DFT results

Task: estimate the PBE0-D3(BJ)//ωB97X-D3(BJ) result for the gas-phase dissociative ionization e⁻ + MoPhCl5 → MoPhCl4⁺ (rearranged) + Cl + 2 e⁻ (remark: not checked against measurements).
Answer: thermochemical reaction threshold ΔE(0 K) 8.80 eV